First-principles data

Q: What does r2SCAN+rVV10 give for the system of one C atom and a single unsupported 1H-WS₂ sheet without defects (at a site where it displaces an atom of the sheet) (remark: bonds of the sheet break open)?
A: The out-of-plane distance from the sheet's midplane is 1.21 Å, the off-center distance from the middle of the defect, parallel to the surface is 1.84 Å, the distance d(C–S) from the guest C to the sheet's closest S is 1.63 Å and the distance d(C–W) from the guest C to the sheet's closest W is 2.18 Å.

Q: What does harmonic transition-state theory on RPBE//rev-vdW-DF2 give for the reaction CoCp(CO)2* → Co(cyclo[CCHCHCHCH])(CO)2* + H* on Si-terminated CoSi2(111) precovered with 8.1 Cl per nm² (1.49 nm² of surface per periodic cell) (remark: the surface itself rearranges; the layer rearranges into a higher form than its reference, and a lower one may exist; may be too fast, as any rise to the separated fragments isn't counted; the reactant is unbound in this method, so this means little)?
A: The log10 of the rate constant of the forward reaction in s⁻¹ at 200 °C is -28.8, the log10 of the rate constant of the forward reaction in s⁻¹ at 300 °C is -21.8 and the log10 of the rate constant of the forward reaction in s⁻¹ at 400 °C is -16.8.

Q: What does optB86b-vdW on r2SCAN geometries give for the Au(C) defect in ditungsten carbide (P3̄1m) (most favorable crystallographically distinct site, rich conditions limited only by the pure elements or spontaneous vacancies, no other intermetallics or compounds included) (remark: not checked against measurements)?
A: The solution energy of Au under W-rich conditions, relative to bulk Au is 5.66 eV and the solution energy of Au under C-rich conditions, relative to bulk Au is 5.82 eV.

Q: What does r2SCAN on HSE06 geometries give for the Ta(Al) defect in α-aluminum oxide (R3̄c) (charge 0, spin 1, about C3 symmetry, nucleus: O with 3 Al at 1.81 to 1.97 Å and 1 Ta at 2.05 Å, 2.05 Å from the atom with the most spin, mean of 3 alike)?
A: The ¹⁷O nuclear quadrupole coupling e²Qq/h is 1.85 MHz and the atomic spin population (Voronoi partitioning) is 0.101 electrons.

Q: What does r2SCAN+rVV10 give for the etch step (*C)2(*CH)CH + HF(g) → (*C)(*CH)CHF + *CH (HF breaking the C-C back bond) on diamond(100)-(2×1), with one H on each dimer atom (1.01 nm² cell) (remark: its k-points omit Γ, so the gap may be too wide)?
A: The highest occupied level of the slab relative to the vacuum level before reaction is -4.66 eV and the slab LUMO energy vs. vacuum before the reaction step is -0.30 eV.

Task: estimate the harmonic transition-state theory on optB88-vdW//rev-vdW-DF2 result for the reaction CH3N(CH3)CH2CH2NCH2* → CH3N(CH3)CH2CH2NCH* + H* on Al-terminated Ni2Al3(10-11) (remark: the same calculation in rev-vdW-DF2 missed its lab check on barriers).
Answer: log10 of the rate constant of the forward reaction in s⁻¹ at 200 °C 6.8, log10 of the rate constant of the forward reaction in s⁻¹ at 300 °C 7.9, log10 of the rate constant of the forward reaction in s⁻¹ at 400 °C 8.7, log10 of the site-normalized backward rate constant in s⁻¹ at unit coverages, 300 °C 4.5 and log10 of the reaction probability per incident gas molecule at 300 °C 0.0

Task: estimate the RPBE on r2SCAN geometries result for one impact of a neutral 15 eV Ar atom on freestanding monolayer h-BN (incident along the normal, aimed at a point 0.1 Å from the middle of the widest gap between the top atoms, on a line that passes 1.35 Å from N at the top and 1.38 Å from B at the top, slab at 0 K, at the moment of the greatest force on the projectile) (remark: not checked against measurements; one trajectory, not a mean).
Answer: E_pot relative to the resting slab plus the isolated projectile 9.22 eV

Task: estimate the hybrid DFT (HSE06) result for the N(O)-Sr(Hf) associate in o-hafnia (Pca2₁) (charge 0, spin 1/2, on the O site with 3 Hf at a mean 2.10 Å, about C1 symmetry, nucleus: N with 1 O at 1.38 Å, 2 Hf at 2.16 to 2.17 Å and 1 Sr at 2.71 Å, part of the defect and with the most spin) (remark: the electron may be partly the host's own).
Answer: isotropic part of the nitrogen-14 hyperfine tensor 28.5 MHz, ¹⁴N anisotropic hyperfine constant b (A∥ = a + 2b) 39.5 MHz, e²Qq/h (¹⁴N) -6.72 MHz, EFG asymmetry parameter η 0.60, atomic spin population (Voronoi partitioning) 0.749 electrons and s-orbital spin population in the atom's PAW sphere 0.020 electrons